Simulation summary

| crystal | space group | case | theory | remark | result |
|---|---|---|---|---|---|
| (100)-oriented InNi$_{2}$Sc$_{2}$ surface | P4/mbm | 10.6 Å thick film | PBEsol | doubtful | density of states within about 0.2 eV of the Fermi level 0.645 states/eV per atom |
| (010)-oriented Pt$_{3}$SSe$_{3}$Te$_{2}$ surface | Cm | 7.8 Å thick film | PBEsol | - | density of states within about 0.2 eV of the Fermi level 0.509 states/eV per atom |
| GaInPSb | P3m1 | - | PBEsol+D3(BJ) | - | density of states within about 0.2 eV of the Fermi level 0.147 states/eV per atom |
| (11$\bar{2}$0)-oriented Pt$_{2}$RhRu$_{5}$ surface | P3m1 | 6.8 Å thick film | r2SCAN | - | density of states within about 0.2 eV of the Fermi level 1.290 states/eV per atom |
| (101)-oriented CoTa$_{4}$P surface | P4/mcc | 5.7 Å thick film | HSE06 | - | density of states within about 0.2 eV of the Fermi level 0.510 states/eV per atom |
| BaAuGa2 | R-3m | (11-20) surface, 8.8 Å film | TM | - | density of states within about 0.2 eV of the Fermi level 0.501 states/eV per atom |
| (001)-oriented Zn$_{2}$Cu$_{2}$Au$_{2}$Pd surface | C2/m | 18.8 Å thick film | r²SCAN+SOC | - | density of states within about 0.2 eV of the Fermi level 0.276 states/eV per atom |
| (010)-oriented Ga$_{2}$InN$_{2}$As surface | Imm2 | 7.3 Å thick film | r²SCAN+rVV10 | - | density of states within about 0.2 eV of the Fermi level 0.136 states/eV per atom |
| (100)-oriented CoIrSrB$_{2}$ surface | I$\bar{4}$m2 | 3.7 Å thick film | PBEsol | doubtful | density of states within about 0.2 eV of the Fermi level 0.563 states/eV per atom |
| SnPd$_{5}$Se$_{2}$ | I4/mmm | isolated sheet, 2 ML | BEEF-vdW | - | density of states within about 0.2 eV of the Fermi level 0.541 states/eV per atom |
| (110)-oriented MoNb$_{4}$ surface | I4/m | 20.6 Å thick film | optB86b-vdW | - | density of states within about 0.2 eV of the Fermi level 1.124 states/eV per atom |
| (110)-oriented AlMn$_{2}$Ti surface | Fm$\bar{3}$m | 4.2 Å thick film | PBEsol+SOC | doubtful | density of states within about 0.2 eV of the Fermi level 1.074 states/eV per atom; largest spin moment on one atom 2.657 μB; largest orbital moment on one atom, in size 0.016 μB |
| (001)-oriented Ru$_{12}$W surface | Im$\bar{3}$ | 10.7 Å thick film | HISS | - | density of states within about 0.2 eV of the Fermi level 0.761 states/eV per atom |
| (100)-oriented IrFeCaP$_{2}$ surface | I$\bar{4}$m2 | 5.8 Å thick film | PBEsol | - | density of states within about 0.2 eV of the Fermi level 0.715 states/eV per atom |
| BaSrZn2Sn2 | P-3m1 | (11-20) surface, 6.9 Å film | optB88-vdW | - | density of states within about 0.2 eV of the Fermi level 0.574 states/eV per atom |
| (100)-oriented NbVO$_{4}$ surface | Cmm2 | 9.9 Å thick film | optB88-vdW | - | density of states within about 0.2 eV of the Fermi level 0.395 states/eV per atom; spin polarisation near the Fermi level 38.88 %; largest spin moment on one atom 1.827 μB |
| (11$\bar{2}$0)-oriented Sn$_{2}$Pd$_{4}$ScMg surface | R$\bar{3}$m | 6.8 Å thick film | r2SCAN | doubtful | density of states within about 0.2 eV of the Fermi level 0.476 states/eV per atom |
| BiSnTi$_{4}$N$_{2}$ | P$\bar{6}$m2 | - | r²SCAN+SOC | - | density of states within about 0.2 eV of the Fermi level 0.594 states/eV per atom |
| (010)-oriented AlGa$_{2}$Sr$_{2}$ surface | C2/m | 9.2 Å thick film | r2SCAN | - | density of states within about 0.2 eV of the Fermi level 0.621 states/eV per atom |
| Ni2Si | Pmmn | - | PBEsol | - | density of states within about 0.2 eV of the Fermi level 0.413 states/eV per atom |
| (101)-oriented Pd$_{2}$Ti$_{3}$ surface | P4/mmm | 11.2 Å thick film | N12 | - | density of states within about 0.2 eV of the Fermi level 1.429 states/eV per atom; spin polarisation near the Fermi level 2.72 %; largest spin moment on one atom 0.480 μB |
| (10$\bar{1}$0)-oriented ZnPd$_{5}$ surface | P$\bar{6}$2m | 4.1 Å thick film | MS-B86bl | - | density of states within about 0.2 eV of the Fermi level 1.751 states/eV per atom |
| ZrCoSi3 | Cmmm | - | LDA | - | density of states within about 0.2 eV of the Fermi level 0.313 states/eV per atom |
| (11$\bar{2}$0)-oriented Al$_{2}$Cu$_{3}$NiHf$_{2}$ surface | P3m1 | 8.3 Å thick film | HSE06 | - | density of states within about 0.2 eV of the Fermi level 0.541 states/eV per atom |
| RuMn$_{4}$Hf$_{5}$ | P4/mmm | - | r2SCAN | - | density of states within about 0.2 eV of the Fermi level 1.128 states/eV per atom; spin polarisation near the Fermi level -50.54 %; largest spin moment on one atom 3.394 μB |
| (001)-oriented NbTaSc$_{2}$Ge$_{2}$ surface | P$\bar{4}$m2 | 7.4 Å thick film | r²SCAN+SOC | doubtful | density of states within about 0.2 eV of the Fermi level 0.872 states/eV per atom |
| Ni$_{5}$V | - | (110)-cut slab, ≈9-Å-thick layer, film plane {311} in the underlying cubic frame, outermost Ni exchanged for Pd | r2SCAN | - | density of states within about 0.2 eV of the Fermi level 0.812 states/eV per atom |
| Sc5Si2Te2 | Cmce | (110) surface, 12.9 Å film | PBEsol | - | density of states within about 0.2 eV of the Fermi level 1.033 states/eV per atom |
| BaSrCuGe | R3m | (11-20) surface, 4.3 Å film | EV93 | - | density of states within about 0.2 eV of the Fermi level 0.675 states/eV per atom |
| (010)-oriented GeSiCSn surface | Pmm2 | 9.4 Å thick film | HSE12s | - | density of states within about 0.2 eV of the Fermi level 0.280 states/eV per atom |
| LaCu2 | I41/amd | - | r²SCAN+SOC | - | density of states within about 0.2 eV of the Fermi level 0.622 states/eV per atom |
| (100)-oriented CuIr$_{2}$La$_{2}$ surface | Immm | 8.6 Å thick film | HSE06 | doubtful | density of states within about 0.2 eV of the Fermi level 0.535 states/eV per atom |